Computed values

formula	space group	functional	result
ScNiIr	Imma	r2SCAN meta-GGA	Ni NQCC (absolute value) 10.1 MHz; maximum nickel nuclear quadrupole resonance (NQR) frequency 5.06 MHz
HfPt6Ga	P4/mmm	r2SCAN meta-GGA	heat of formation -0.83 eV atom⁻¹
LaNiRhGaSn	P4/nmm	r2SCAN meta-GGA	Re(ε) at 633 nm -1.0; imaginary permittivity ε″ at 633 nm 18
SrLaCuRuO6	Pc	HSE06 hybrid DFT	calculated direct band gap 2.42 eV
Pd3CrS4	P-43m	r2SCAN meta-GGA	Re(ε) at 633 nm 3.4; imaginary permittivity ε″ at 633 nm 10
CsKHgF6	P3m1	r2SCAN shifted to the HSE06 gap	calculated absorption onset energy minus bandgap 0.05 eV; direct absorption onset at α = 10 μm⁻¹ 2.69 eV; direct contribution to the absorption coefficient at 589 nm 0.00 per μm; limiting efficiency of a 0.5-micrometre-thick solar cell based on the direct absorption spectrum 6.7 %
TaNbCrFe	F-43m	r2SCAN meta-GGA	volume-normalised absorption cross-section of a small spherical particle in water over 400–700 nm 8.6 μm²/μm³; volume-normalised absorption cross-section of a small spherical particle in water over 700–1350 nm 3.1 μm²/μm³
Sc2CuSb4	P-4m2	r2SCAN meta-GGA	unscreened intraband plasma energy 5.15 eV; unscreened plasma energy (minimum over polarisation directions) 2.60 eV; energy of the lowest plasmon mode 15.38 eV; solar absorptance αs (opaque) 40 %; daylight transmittance of a 10 nm film 22 %; spectral width of the indefinite-permittivity range 0.11 eV
Cs3RbCd2Ge2	Pm	r2SCAN + SOC	spin-splitting energy ΔE (VB) 0.00 meV; valence-band spin-splitting coefficient α 0.07 eV Å; spin splitting ΔCB 0.00 meV; coefficient α of the linear-in-k spin splitting in the conduction band 0.06 eV Å
Sc2Ru3Cu	R-3m	r2SCAN meta-GGA	imaginary part of the dielectric constant due to interband transitions at 3 eV 17; imaginary part of the dielectric constant due to interband transitions at 5 eV 7.7
PdSe6Br2	P-1	r2SCAN+rVV10	44 component of the elastic stiffness tensor in Voigt notation 21.5 GPa; 55 component of the elastic stiffness tensor in Voigt notation 7.5 GPa; 66 component of the elastic stiffness tensor in Voigt notation 11.5 GPa; 14 component of the elastic stiffness tensor in Voigt notation 4.5 GPa; 15 component of the elastic stiffness tensor in Voigt notation -1.1 GPa; 16 component of the elastic stiffness tensor in Voigt notation -1.0 GPa
Cs2NaTiOF5	I4mm	r2SCAN meta-GGA	volume 16.8 A^3/atom
Cs2BO2(OH)	Pnma	r2SCAN meta-GGA	volume 18.7 A^3/atom
V2Mn3Ga3	Immm	r2SCAN meta-GGA	reflectance (λ = 450 nm) 54 %; reflectance (λ = 550 nm) 54 %; reflectance (λ = 633 nm) 53 %; reflectance (λ = 650 nm) 53 %
BaCuAg	I-4m2	r2SCAN meta-GGA	average Bader volume per Ba atom 28.8 Å^3; average Bader volume per Cu atom 23.9 Å^3; average Bader volume per Ag atom 29.4 Å^3
PrDyO2(OH)2	Pm	r2SCAN shifted to the HSE06 gap	long-wavelength refractive index 1.85; ε_inf 3.43; refractive index at a wavelength of 589 nm 1.88; Δn(λ → ∞) 0.045; Δn(589 nm) 0.047; Abbe coefficient 47